Calculated properties

| Formula | Space group | System | Functional | Remark | Substitution energy [eV] |
|---|---|---|---|---|---|
| monoclinic CaGe2O5 | - | Ga_Ge (6-fold site), 1 in every 8 substituted | PBEsol+D3 | doubtful: it includes the strain energy of another functional's geometry | 1.1 |
| Sc4Ru3In | P4/mmm | Ti_Sc, 1 in every 16 substituted | PET-OMat-S (machine-learned potential) | - | 0.0 |
| La3BiO6 | R-3 | Sr_La, 1 in every 12 substituted | PBEsol | - | 2.5 |
| SiS2 | P21/c | Pt substituting for Si, 1 in 12 | HSE06+D3(BJ) | doubtful: it includes the strain energy of another functional's geometry | 3.8 |
| LaIrSiN | P4/nmm | O_N, 1 in every 8 substituted | MACE-MPA-0 (machine-learned potential) | - | -2.8 |
| Ga4Al2P3Sb3 | Pm | Si substituting for Ga (next to 1 P and 3 Sb), 1 in 8 | GAM | doubtful | 0.9 |
| rhombohedral perovskite LaAlO3 | - | Mo_Al, 1 in every 8 substituted | r²SCAN | - | 4.9 |
| Co2Al5 | P6_3/mmc | Sn_Al (next to 10 Al and 3 Co), 1 in every 20 substituted | OFR2 | doubtful: it includes the strain energy of another functional's geometry | 1.2 |
| LiSrP | P-6m2 | Bi_Sr, 1 in every 8 substituted | r²SCAN | - | 2.8 |
| Mg2CuGaSe4 | I-42m | S substituting for Se, 1 in 20 | vdW-DF-cx | doubtful: it includes the strain energy of another functional's geometry | -0.4 |
| Ba4PtO6 | R-3c | Rh_Pt, 1 in every 4 substituted | HSE06 | doubtful: it includes the strain energy of another functional's geometry | -0.3 |
| Nb4VRu | P4/mmm | Cu_Ru, 1 in every 4 substituted | SOGGA | - | 1.6 |
| SrPdP | P2_13 | In_Pd, 1 in every 8 substituted | PET-OMat-S (machine-learned potential) | - | 1.5 |
| HfPd3 | Pm-3m | Ti_Hf, 1 in every 8 substituted | vdW-DF2 | doubtful: it includes the strain energy of another functional's geometry | 0.6 |
| V3CrMn | C2/c | Re_Mn, 1 in every 6 substituted | SOGGA | doubtful: it includes the strain energy of another functional's geometry | 0.0 |
| rock-salt ScS | Fm-3m | sodium on the scandium site, 1/16 substitution | HSE06 | doubtful: it includes the strain energy of another functional's geometry | 0.3 |
| TaNi9Zn2 | P4/mmm | In substituting for Zn, 1 in 8 | PBEsol | - | 0.3 |
| SnBi4S7 | P-3m1 | Cl_S (site 2 of 4), 1 in every 21 substituted | rVV10 | doubtful | -0.4 |
| Na2SnBr4 | Cmmm | In_Sn, 1 in every 4 substituted | r²SCAN | - | 0.2 |
| anatase TiO2 | - | P_Ti, 1 in every 10 substituted | PET-OMat-S (machine-learned potential) | - | 4.6 |
| A15 Mo3Ge | - | Pt_Mo, 1 in every 24 substituted | vdW-DF3-opt2 | doubtful: it includes the strain energy of another functional's geometry | 1.2 |
| HgZn3Se2Te2 | R3m | Fe_Zn (site 2 of 3), 1 in every 12 substituted | HSE06 | doubtful: it includes the strain energy of another functional's geometry | 0.8 |
| Cu2I3 | Cc | Zn_Cu (site 2 of 2), 1 in every 12 substituted | r²SCAN+SOC | doubtful: it includes the strain energy of another functional's geometry | -1.2 |
| Sb4Te3 | C2/m | Pb_Sb (site 4 of 4), 1 in every 24 substituted | rev-vdW-DF2 | doubtful: it includes the strain energy of another functional's geometry | -0.4 |